DFT-LDA run on HfSnO4 (Pm) finished: energy per atom referenced to the P21/m-ordered phase with 40% unlike pairs = 5.862 meV atom⁻¹